Simulation summary

DFT-HSE06 run on V_O defect in the interface region of a-SiO2 on a-InGaZnO4, interface model 2, 3.2 Å into the amorphous InGaZnO4 from interface 1 (remark: one site in one model; a metastable level; the glass itself may hold the carrier; a nearby site is lower; a lower state of another sort isn't counted; a lower structure may be missing; this method missed its lab check) finished: (+2/+1) charge transition level above the VBM of amorphous InGaZnO4 = 2.47 eV
HISS run on Al on Ga's site with added F near the interface of amorphous Al2O3 on amorphous InGaZnO4, 2.2 Å into the amorphous InGaZnO4 from interface 1 (remark: one site in one model; a metastable level in HSE06; the same calculation in HSE06 missed its lab check) finished: (+1/0) charge transition level above the VBM of amorphous InGaZnO4 = 2.00 eV